Computed values

With transition-state theory on r2SCAN+rVV10, we obtain for tricarbonyl(trimethylenemethane)ruthenium adsorbed on a full inhibitor layer of butylphosphonic acid (bound by BuPO3H2 + OH* → PC4H10O3* + H2O; 0.7 per nm²) on methylated amorphous SiO2 with 2.8 Si-CH3/nm² and 1.4 OH/nm² (model of SiOCH) (surface cell area 1.45 nm², p = 10 Pa) (remark: not checked against measurements; one patch of a glass that a learned potential made; the slab may have a lower form; with estimated vibrations) a base-10 logarithm of the equilibrium fractional coverage of the intact adsorbate at 250 °C, without reactions of -8.7.
Calculations on HfCl4 adsorbed on a full inhibitor layer of methanesulfonic acid (bound by MeSO3H + NH2* → CH3SO3* + NH3; 3.4 per nm²), less one molecule per cell, on a-Si3N4 with an areal density of 4.3 per nm² for NH2 and 4.3 per nm² for NH (surface cell area 1.16 nm², p = 10 Pa) with transition-state theory on HSE06-D3(BJ)//r2SCAN+rVV10 (remark: not checked against measurements; a better pose may have been missed; one patch of a glass that a learned potential made; the slab has a lower form; with estimated vibrations) yield a base-10 logarithm of the equilibrium fractional coverage of the intact adsorbate at 250 °C, without reactions of -0.8.
With transition-state theory on rev-vdW-DF2//r2SCAN+rVV10, we obtain for iodoethane adsorbed on OH-terminated amorphous Al2O3 (7.2 OH nm⁻²) (surface cell area 1.11 nm², p = 10 Pa) (remark: not checked against measurements; one patch of a glass that a learned potential made; the slab has a lower form) a base-10 logarithm of the equilibrium fractional coverage of the intact adsorbate at 250 °C, without reactions of -7.5.
With transition-state theory on optB88-vdW//r2SCAN+rVV10, we obtain for Mo(CO)6 adsorbed on a full inhibitor layer of benzenethiol (bound by PhSH → C6H5* + S* + ½ H2; 2.0 per nm²) on pristine W(110) (surface cell area 1.48 nm², p = 10 Pa) (remark: not checked against measurements; with estimated vibrations) a base-10 logarithm of the equilibrium fractional coverage of the intact adsorbate at 250 °C, without reactions of -9.0.
With transition-state theory on r2SCAN+rVV10, we obtain for AlCl3 adsorbed on a full inhibitor layer of (dimethylamino)trimethylsilane (bound by SiMe3(NMe2) → SiC5H14N* + ½ H2; 1.9 per nm²), less one molecule per cell, on pristine Ru(0001) (surface cell area 1.57 nm², p = 10 Pa) (remark: not checked against measurements; with estimated vibrations) a base-10 logarithm of the equilibrium fractional coverage of the intact adsorbate at 250 °C, without reactions of 0.0.